Simulation summary

crystal; space group; system; method; remark; result; measured
In9SnBi2; P4/mmm; -; HSE06; -; density of states N(E) averaged over approximately EF ± 0.4 eV 0.459 states/eV per atom; -
CrIn₂S₄; Imma; -; r2SCAN; -; "density of states N(E) averaged over approximately EF ± 0.4 eV 0.311 states/eV per atom; degree of spin polarisation around EF 46.91 %; largest single-site spin moment (m_max) 3.410 μ_B"; -
YPdZn; P31m; Sc_Y center, 1-in-9 replacement; HSE06; -; density of states N(E) averaged over approximately EF ± 0.4 eV 0.558 states/eV per atom; -
NbV2; Fd-3m; neutral Nb vacancy, 24-atom cell; rev-vdW-DF2; doubtful: the average over energy may be far from the value at the Fermi level itself, and can even change the other way; density of states N(E) averaged over approximately EF ± 0.4 eV 1.343 states/eV per atom; -
Ag₄Zn₃; I4/mmm; V_Ag⁰ center (site 1 of 2), 35-atom host supercell; r2SCAN+D3(BJ)-ATM; doubtful; density of states N(E) averaged over approximately EF ± 0.4 eV 0.276 states/eV per atom; -
V₁₅Al; Pm3̄m; v_V⁰ center (site 3 of 4), 32-atom host supercell; PBEsol; -; density of states N(E) averaged over approximately EF ± 0.4 eV 1.386 states/eV per atom; -
Mg₆YSc₃Co₄; Cm; -; HSEsol+SOC; -; density of states N(E) averaged over approximately EF ± 0.4 eV 0.397 states/eV per atom; -
Sc2HfZrRh12; I4/mmm; -; r2SCAN; -; "density of states N(E) averaged over approximately EF ± 0.4 eV 0.873 states/eV per atom; enthalpy of mixing ΔH_mix from the P4/mmm end members ScZrRh₆ and ScHfRh₆ -0.345 meV atom⁻¹"; -
MnAu₂Al; P4/mmm; -; r2SCAN-L; not the ground state; "density of states N(E) averaged over approximately EF ± 0.4 eV 0.455 states/eV per atom; degree of spin polarisation around EF -32.93 %; largest single-site spin moment (m_max) 3.974 μ_B"; -
orthorhombic MnAl₆; -; -; PBEsol; -; density of states N(E) averaged over approximately EF ± 0.4 eV 0.342 states/eV per atom; -
MnFe₁₅; Pm3̄m; V_Fe⁰ center (site 1 of 4), 32-atom host supercell; PBEsol; -; "density of states N(E) averaged over approximately EF ± 0.4 eV 1.069 states/eV per atom; degree of spin polarisation around EF 30.31 %; net spin magnetisation per cell 61.89 μ_B; largest single-site spin moment (m_max) 2.342 μ_B"; -
SrMo₆PS₇; P1; intermediate pair configuration; HSE06; doubtful: the cells may differ in a second way, such as a distortion that only some of them made, so their differences needn't come from the stated change; density of states N(E) averaged over approximately EF ± 0.4 eV 0.297 states/eV per atom; -
ordered W₀.₅Mo₀.₅Ru₃; P3̄m1; -; r2SCAN+SOC; -; density of states N(E) averaged over approximately EF ± 0.4 eV 0.971 states/eV per atom; -
Ti₂GaN; P6₃/mmc; Pb_Ti center, x_Pb = 25%; optB88-vdW; -; density of states N(E) averaged over approximately EF ± 0.4 eV 0.474 states/eV per atom; -
SrIr₂Zn; R3̄m; V_Ir⁰ center, 32-atom host supercell; r2SCAN; -; density of states N(E) averaged over approximately EF ± 0.4 eV 0.617 states/eV per atom; -
hexagonal Mn₃Ge; P6₃/mmc; W_Ge center, 1-in-6 replacement; PBEsol; doubtful; "density of states N(E) averaged over approximately EF ± 0.4 eV 1.027 states/eV per atom; degree of spin polarisation around EF 0.45 %; net spin magnetisation per cell 1.158 μ_B; largest single-site spin moment (m_max) 1.694 μ_B"; -
Ti2NbRu6Al3; P-3m1; neutral Al-on-Ru antisite (next to 4 Al, 1 Nb and 3 Ti), 36-atom cell; HSE06; -; density of states N(E) averaged over approximately EF ± 0.4 eV 0.286 states/eV per atom; -
Ba₂FeBiO₆; I4/mmm; Hᵢ⁰ center, 30-atom host supercell; r2SCAN; not the ground state; "density of states N(E) averaged over approximately EF ± 0.4 eV 0.134 states/eV per atom; degree of spin polarisation around EF 48.35 %; net spin magnetisation per cell 10.21 μ_B; largest single-site spin moment (m_max) 3.231 μ_B"; -
Nb₂V₃Al; R3̄m; Mo_V center, 1-in-12 replacement; LDA; -; density of states N(E) averaged over approximately EF ± 0.4 eV 1.047 states/eV per atom; -
PdIn; Pm-3m; -; SG4; -; density of states N(E) averaged over approximately EF ± 0.4 eV 0.341 states/eV per atom; -
VMoAs₄; Cm; -; PBEsol; -; density of states N(E) averaged over approximately EF ± 0.4 eV 0.449 states/eV per atom; -
TaMn2Co3; Cmmm; -; WC; -; "density of states N(E) averaged over approximately EF ± 0.4 eV 0.632 states/eV per atom; degree of spin polarisation around EF 25.12 %; largest single-site spin moment (m_max) 3.088 μ_B"; -
Mg₅In; Amm2; -; r2SCAN; -; density of states N(E) averaged over approximately EF ± 0.4 eV 0.372 states/eV per atom; -
MnGaGe; P4/nmm; -; PBEsol; -; "density of states N(E) averaged over approximately EF ± 0.4 eV 0.590 states/eV per atom; degree of spin polarisation around EF -39.10 %; largest single-site spin moment (m_max) 1.787 μ_B"; ordered moment 1.66 μB (Cu2Sb type, for Mn, M(I) site)
Ca2Y3S6; C2/m; -; LDA; doubtful; density of states N(E) averaged over approximately EF ± 0.4 eV 0.243 states/eV per atom; -
Hf2AlN; R-3m; neutral Hf vacancy, 28-atom cell; HSE06; -; density of states N(E) averaged over approximately EF ± 0.4 eV 0.259 states/eV per atom; -
Zr₃AlC; Cmcm; Al_Zr⁰ center (14-fold site), 30-atom host supercell; PBEsol; -; density of states N(E) averaged over approximately EF ± 0.4 eV 0.703 states/eV per atom; -
Ru₃Rh; P6̄m2; -; r2SCAN; -; density of states N(E) averaged over approximately EF ± 0.4 eV 0.913 states/eV per atom; -
Ba₄GaFeSe₂; Pm; -; PBEsol; -; "density of states N(E) averaged over approximately EF ± 0.4 eV 0.834 states/eV per atom; degree of spin polarisation around EF -29.46 %; largest single-site spin moment (m_max) 2.351 μ_B; enthalpy of mixing ΔH_mix from the Cmcm end members Ba₂GaSe and Ba₂FeSe 11.25 meV atom⁻¹"; -
Ca₂Ir₂GeSi; P4mm; V_Si⁰ center, 24-atom host supercell; HSE06; -; density of states N(E) averaged over approximately EF ± 0.4 eV 0.381 states/eV per atom; -
CuAl₂Se₄; P4̄2m; V_Se⁰ center, 28-atom host supercell; HSE06; -; density of states N(E) averaged over approximately EF ± 0.4 eV 0.344 states/eV per atom; -
Co12Ni3Pd; P-6m2; -; optPBE-vdW; -; "density of states N(E) averaged over approximately EF ± 0.4 eV 1.048 states/eV per atom; degree of spin polarisation around EF -55.07 %; largest single-site spin moment (m_max) 1.581 μ_B"; -